We ran DFT-LDA on LiIrSe2 (P-3m1) and found that its ΔH_f is -0.67 eV per atom. When tetragonal copper cadmium germanium selenide (Cu2CdGeSe4) (I-4) (keeping the Cu2ZnGeSe4 lattice) is calculated with B1WC, the computed E_g^dir is 1.098 eV. Experiment gives unstrained Cu2CdGeSe4 (α, stannite type, I-42m) a band gap of 1.29 eV. We ran rMGGAC on Ba2AuAlO4 (P4/mmm) and found that its strong optical absorption onset E_onset at 10 μm⁻¹ is 3.166 eV, its reflectivity at 589 nm is 15.95 %, its optical constant n at 589 nm is 2.330, its extinction coefficient κ (λ = 589 nm) is 0.000, its optical constant n at 193 nm is 2.082 and its extinction coefficient κ (λ = 193 nm) is 0.580. When Mg2SrS3 (P-3m1) is calculated with DFT-LDA, the c13 is 45.63 GPa, the c33 is 134.5 GPa, the c44 is 49.31 GPa, the Poisson's ratio (Hill) is 0.251, the longitudinal wave velocity of the polycrystalline aggregate is 6.332 km/s and the polycrystalline shear wave velocity is 3.653 km/s.